Within r2SCAN meta-GGA, a Pd1 Sb1 U1(10-10) slab [P63/mmc] (PdSb-terminated, with 2 U beneath) is found to have a specific surface energy of 1.29 J m-2. Within r2SCAN meta-GGA, a Gd8 O8 Sn3(001) slab [C2/m] (terminated by a half layer of Sn, with O beneath) is found to have a specific surface energy of 0.89 J m-2. a 1T-tantalum(IV) sulfide(0001) slab (S-terminated, with Ta beneath) was studied in r2SCAN+rVV10, where its specific surface energy equals 0.20 J m-2. Within r2SCAN meta-GGA, a Bi2 O6 Te1(110) slab [Cmce] (O-terminated, with Bi beneath) is found to have a specific surface energy of 1.02 J m-2.